Ti2Ga2SnGe (space group P4mm), -2.4% biaxial strain in the (001) plane
functional: MACE-MPA-0 (machine-learned potential)
energy relative to the unstrained structure: 10.16 meV per atom
half-trace of the in-plane stress tensor (compression negative): -3.922 GPa

Na2AlInSi4O12 (space group C2), +2.4% biaxial strain in the (001) plane, other dimensions held
functional: PET-MAD-S 1.6 (machine-learned potential)
energy relative to the unstrained structure: 9.435 meV per atom
half-trace of the in-plane stress tensor (compression negative): 5.367 GPa

HfZrNb2O8 (space group Pmm2, #25), biaxial ε_∥ = +1%, (001) plane
functional: PET-MAD-S 1.6 (machine-learned potential)
energy relative to the unstrained structure: 3.832 meV per atom
half-trace of the in-plane stress tensor (compression negative): 5.637 GPa

ordered WSe0.5Te1.5 (space group P3m1, #156), biaxial ε_∥ = +3.6%, (0001) plane
functional: DFT-LDA
energy relative to the unstrained structure: 31.75 meV per atom
half-trace of the in-plane stress tensor (compression negative): 5.962 GPa